First-principles data

crystal	space group	case	functional	remark	static dielectric constant	measured
BaSrSb2O4Cl2	Amm2	-	PBEsol	-	12.3	-
cubic BaZrO₃	-	-	PBEsol	-	72.0	static permittivity 43 (cubic perovskite)
rhombohedral YAsO₃	R3m, #160	-	r²SCAN	-	7.0	-
RbRhO2	R-3m	-	PBEsol	-	10.7	-
tetragonal ordered Cs₀.₅Rb₀.₅HCl₂	I422, #97	-	PBEsol	-	7.7	-
triclinic NaAg₂BiBr₃Cl₃	P1, #1	-	r²SCAN	-	12.1	-
monoclinic Bi₂Si₂O₇	C2/m, #12	-	r2SCAN+D3(BJ)-ATM	-	17.3	-
trigonal CsRbLiInH₆	P3m1, #156	-	r²SCAN	-	9.8	-
orthorhombic Mg₃Hf₂TiIr₃Al₃	Imm2, #44	(001)-plane biaxial strain: +1.5%, cell clamped out of plane	r²SCAN	-	37.7	-
orthorhombic Al₄NP₂As	Pmm2, #25	+0.5% [001] uniaxial strain	PBEsol	doubtful	12.9	-
baddeleyite-type TiO₂	P2₁/c, #14	applied [100]–[010] shear of +3%	r²SCAN	-	26.4	unstrained TiO2 (rutile, P42/mnm): static permittivity 100 (ceramic)
K2TeO4	I-42m	-	LDA	-	4.0	-
rhombohedral KClF₆	R-3, #148	+1.5% [11-20] uniaxial strain	PBEsol	-	14.2	-
orthorhombic Sn₂CN₄	Aea2, #41	-	r²SCAN	-	10.5	-
tetragonal BeLiVO₄	I-4, #82	-	PBEsol	-	7.7	-
zhangpeishanite (BaFCl)	-	applied [001]–[110] shear of +1.2%	r2SCAN+D4	-	8.1	-
triclinic BaBr₃	P-1, #2	-	PBEsol	-	9.2	-
orthorhombic CaZrF₆	Cmme, #67	-	r²SCAN	-	11.1	-
rhombohedral LiLaTe₂	R-3m, #166	-	PBEsol	-	20.2	-
monoclinic Mg₄AsPN₆	Cm, #8	-	r2SCAN+D3(BJ)	-	8.7	-
hexagonal RbIBr₂	P6₃/mmc, #194	keeping the KIBr₂ lattice	r²SCAN	-	4.9	-
cubic FrRbTiCl₆	F-43m, #216	-	r²SCAN	-	7.0	-
tetragonal BaO₂	I4/mmm, #139	applied [001]–[110] shear of +3.6%	r²SCAN	-	14.0	unstrained BaO2 (C11, I4/mmm): static permittivity 10.7 (at 2 MHz)
rhombohedral Mg₂ScNbO₆	R3, #146	-	PBEsol	-	20.7	-
orthorhombic K₂PtS₂	Immm, #71	-	PBEsol	-	9.5	-
monoclinic ordered Sr₂PCl₀.₅Br₀.₅	P2/m, #10	-	PBEsol	-	13.6	-
rhombohedral MgCd₅S₆	R3, #146	keeping the MgCd₅Se₆ lattice	r²SCAN	-	10.7	-
tetragonal ordered Rb₀.₅K₀.₅AgSe	P4mm, #99	-	r²SCAN	doubtful	13.1	-
tetragonal Li₂HgSiSe₄	I-4, #82	-	PBEsol	-	11.0	-
K3RbSnGeAs4	P1	-	PBEsol	doubtful	12.8	-
ZnTe	P63mc	-	PBEsol	doubtful	11.3	ZnTe (cubic, F-43m): static permittivity 10.4 (300 K)
orthorhombic Ca₂HgF₆	Immm, #71	(001)-plane biaxial strain: +2.4%, cell clamped out of plane	r²SCAN	-	9.8	-